Calculated properties

Within PBEsol, Ni2AgCu5 intermetallic (space group Pmm2, no. 25) (-1% uniaxial strain along [100]) is found to have a calculated band gap E_g of 0.00 eV.

ordered NbSe0.5S0.5 (space group Fmm2, no. 42) was studied in PBEsol, where its mean density of states in a window of roughly ±0.4 eV centred on E_F equals 0.650 states/eV per atom and its relative energy vs. the Pmm2 ordering with 25% heteroatomic pairs equals 10.32 meV per atom.

Sr3NiN2O (space group P4/mmm, no. 123) (+0.75% biaxial strain in the (001) plane) was studied in PBEsol, where its calculated band gap E_g equals 0.25 eV.

the manganese indium silicide Mn3In2Si (space group Cmmm, no. 65) was studied in r2SCAN, where its cell volume per atom equals 16.0 Å³/atom.

Ru3Co (space group Imm2) was studied in r2SCAN+rVV10, where its enthalpy of formation equals 0.14 eV/atom.

Fe9Co2Mn intermetallic (space group P4/mmm, no. 123) was studied in TASK, where its mean density of states in a window of roughly ±0.4 eV centred on E_F equals 0.606 states/eV per atom, its spin polarisation in the vicinity of the Fermi level equals -59.97 % and its highest spin moment of any atom equals 3.708 μ_B.

Within r2SCAN+rVV10+SOC, Ta7Ni intermetallic (space group Im-3m, no. 229) (+2.25% biaxial strain in the (110) plane) is found to have a mean density of states in a window of roughly ±0.2 eV centred on E_F of 1.012 states/eV per atom.

Within r2SCAN, the copper zinc gallium telluride Cu2ZnGaTe4 (space group Ama2, no. 40) is found to have a mean density of states in a window of roughly ±0.4 eV centred on E_F of 0.324 states/eV per atom and a ΔE vs. I-42m order of 6.586 meV per atom.

Within PBEsol, potassium antimony hexafluoride (KSbF6) (space group Fm-3m, no. 225) (+1% uniaxial strain along [001]) is found to have a ΔE vs. the undeformed cell of 0.004 meV per atom and a σ (uniaxial, tension positive) of 0.374 GPa.

URuB4 (space group Cmmm) (+3% uniaxial strain along [001]) was studied in r2SCAN, where its distance from U to its farthest first-shell neighbor equals 3.106 Å and its avg. transverse strain ε_T equals -0.661 %.

BeZnSi2P4 (space group Aem2, no. 39) was studied in PBEsol, where its cell volume per atom equals 17.6 Å³/atom.

Within HSE06, the palladium germanide Pd2Ge (space group P6_3/mmc, no. 194) is found to have a mean density of states in a window of roughly ±0.2 eV centred on E_F of 0.355 states/eV per atom.

ordered Ca0.2Sr0.8O (space group C2/m, no. 12) was studied in r2SCAN (remark: doubtful), where its conduction-band effective mass equals 0.52 m₀.

Within LDA, Y2HfIr3 intermetallic (space group P4/mmm, no. 123) is found to have an enthalpy of formation of -0.89 eV/atom.

KHCl2 (space group R-3m, no. 166) (on the lattice of KHBr2) was studied in BEEF-vdW, where its calculated band gap E_g equals 4.70 eV.

Within MACE-MPA-0 (machine-learned potential), HgO (space group F-43m) is found to have a ΔE relative to the B1 phase of -36.17 meV per atom.